Calculated properties

C₁₂H₃₄Gd₂N₂O₂₆P₄ in P1̄; r2SCAN+rVV10; N-site Vzz -3.52 ×10²¹ V/m²; nitrogen electric field gradient (EFG) asymmetry parameter 0.29; magnitude of e²qQ/h at the N site 1.74 MHz; highest pure quadrupole resonance frequency of nitrogen 1.43 MHz; Gd-site Vzz 10.8 ×10²¹ V/m²; gadolinium electric field gradient (EFG) asymmetry parameter 0.45